Simulation summary

[DFT (r2SCAN)] amorphous 66.7SiO₂·29.3B₂O₃·4Al₂O₃ (remark: a learned potential made the glass): low-frequency dielectric constant = 3.72
[DFT (r2SCAN)] amorphous Hf83Ba17 oxynitride with 50% N (remark: a learned potential made the glass): low-frequency dielectric constant = 21.2
[DFT (r2SCAN)] a-(SiO₂)₀.₈₂₁(TiO₂)₀.₁₅₄(Al₂O₃)₀.₀₂₆ (remark: a learned potential made the glass): low-frequency dielectric constant = 4.78
[r2SCAN with HSE06's shift] amorphous 39.9In₂O₃·53.1ZnO·7SiO₂ (remark: a learned potential made the glass): refractive index n at λ = 633 nm = 2.107
[r2SCAN with HSE06's shift] a-(SiO₂)₀.₉₁₉(B₂O₃)₀.₀₈₁ (remark: a learned potential made the glass): theoretical Tauc optical gap = 8.48 eV, refractive index n at λ = 633 nm = 1.447
[r2SCAN with HSE06's shift] a-As₂₉Sb₂₂Te₁₉Se₃₀ (remark: a learned potential made the glass): refractive index n at λ = 1550 nm = 3.789
[r2SCAN+rVV10] amorphous In41Sn23Ga19W17 oxide (remark: a learned potential made the glass): density ρ = 6.614 g/cm^3, E-modulus = 102 GPa, average cation coordination = 5.48, average bond length = 2.038 angstrom, formation energy = -1.91 eV/atom
[DFT (r2SCAN)] amorphous 54.3HfO₂·26.6TiO₂·12.8SiO₂·6.4Ta₂O₅ (remark: a learned potential made the glass): low-frequency dielectric constant = 16.0
[r2SCAN with HSE06's shift] a-Si₈₁N₁₄O₅ (mass density 2.511 g cm⁻³) (remark: a learned potential made the glass; this method failed a lab check: refractive index): refractive index n at λ = 633 nm = 3.895
[DFT (r2SCAN)] amorphous Zn49Si30In21 oxide (remark: a learned potential made the glass): low-frequency dielectric constant = 10.7
[r2SCAN with HSE06's shift] a-Si₃₁C₄₃H₂₆ (at.%, mass density 2.373 g cm⁻³) (remark: a learned potential made the glass; this method failed a lab check: refractive index): refractive index n at λ = 633 nm = 2.377
[r2SCAN+rVV10] amorphous 49.7SiO₂·17Al₂O₃·13.7B₂O₃·19.6CaO (remark: a learned potential made the glass): average bond length = 1.798 angstrom, formation energy = -3.02 eV/atom
[DFT (r2SCAN)] a-Ge₃₁Sb₂₂Se₄₇ (remark: a learned potential made the glass): low-frequency dielectric constant = 26.0
[r2SCAN with HSE06's shift] a-Ge₃₅Sb₂₉Se₃₆ (remark: a learned potential made the glass): refractive index n at λ = 1550 nm = 4.476
[r2SCAN+rVV10] amorphous 61.1SnO₂·14.6In₂O₃·13.9Al₂O₃·10.4Ga₂O₃ (remark: a learned potential made the glass): density ρ = 6.006 g/cm^3, E-modulus = 132 GPa, average cation coordination = 5.46, average bond length = 2.026 angstrom, formation energy = -2.06 eV/atom
[r2SCAN with HSE06's shift] a-Si₄₆C₁₈N₈H₂₈ (at.%, mass density 2.464 g cm⁻³) (remark: a learned potential made the glass; this method failed a lab check: refractive index): refractive index n at λ = 633 nm = 2.961
[DFT (r2SCAN)] amorphous Co57B22P21 (remark: a learned potential made the glass): density ρ = 7.216 g/cm^3, average coordination number = 10.6, average bond length = 2.330 angstrom, formation energy = -0.148 eV/atom
[r2SCAN with HSE06's shift] a-(SnO₂)₀.₄₄₂(ZnO)₀.₃₉₅(In₂O₃)₀.₁₆₃ (remark: a learned potential made the glass): refractive index n at λ = 633 nm = 2.094
[a learned potential] amorphous 53.8MgO·38.7SiO₂·7.5Y₂O₃: density ρ = 3.193 g/cm^3, number density (ρ_N) = 81.13 atoms/nm³, mean coordination of the cations = 4.839
[DFT (r2SCAN)] amorphous 19.5Al₂O₃·37.6HfO₂·14.8Y₂O₃·28.2ZrO₂ (remark: a learned potential made the glass): low-frequency dielectric constant = 17.7
[DFT (r2SCAN)] Co₈₅P₁₅ amorphous alloy (remark: a learned potential made the glass): density ρ = 8.343 g/cm^3, average coordination number = 12.2, average bond length = 2.486 angstrom, formation energy = -0.0439 eV/atom
[DFT (r2SCAN)] amorphous Hf68Al26Zr6 oxynitride with 29% N (remark: a learned potential made the glass): low-frequency dielectric constant = 19.4
[r2SCAN with HSE06's shift] a-Si₅₀Sb₁₁Te₂₀Se₁₉ (remark: a learned potential made the glass): refractive index n at λ = 1550 nm = 3.198
[r2SCAN+rVV10] a-Si₀.₉₅Mg₀.₀₅O₀.₈₇₆N₀.₇₁₆ (remark: a learned potential made the glass): density ρ = 2.707 g/cm^3, E-modulus = 144 GPa, average cation coordination = 4.01, average bond length = 1.706 angstrom, formation energy = -2.00 eV/atom
[r2SCAN+rVV10] a-Si₀.₆₇Y₀.₂₄B₀.₀₉O₁.₃₃₅N₀.₃₃₄ (remark: a learned potential made the glass): density ρ = 3.244 g/cm^3, E-modulus = 99.1 GPa, average cation coordination = 4.45, average bond length = 1.867 angstrom, formation energy = -2.70 eV/atom
[r2SCAN with HSE06's shift] a-(HfO₂)₀.₇₇(SiO₂)₀.₂₃ (remark: a learned potential made the glass): theoretical Tauc optical gap = 5.69 eV, refractive index n at λ = 633 nm = 1.951
[r2SCAN+rVV10] a-(In₂O₃)₀.₆₉₅(ZnO)₀.₂₀₃(WO₃)₀.₁₀₂ (remark: a learned potential made the glass): density ρ = 6.839 g/cm^3, E-modulus = 101 GPa, average cation coordination = 5.50, average bond length = 2.128 angstrom, formation energy = -1.81 eV/atom
[DFT (r2SCAN)] amorphous Hf52Ta27Al21 oxide (remark: a learned potential made the glass): low-frequency dielectric constant = 17.2
[r2SCAN with HSE06's shift] a-Ge₂₅Sb₁₇Te₁₄Se₄₄ (remark: a learned potential made the glass; this method failed a lab check: Tauc gap, between like materials): theoretical Tauc optical gap = 1.09 eV
[r2SCAN+rVV10] amorphous 66.7SiO₂·19.3Na₂O·14B₂O₃ (remark: a learned potential made the glass): average bond length = 1.857 angstrom, formation energy = -2.72 eV/atom
[DFT (r2SCAN)] a-Sb₄₈Te₂₇Se₁₅S₁₀ (remark: a learned potential made the glass): low-frequency dielectric constant = 40.5
[r2SCAN with HSE06's shift] amorphous 84.4SiO₂·8.7La₂O₃·6.9B₂O₃ (remark: a learned potential made the glass): refractive index n at λ = 633 nm = 1.583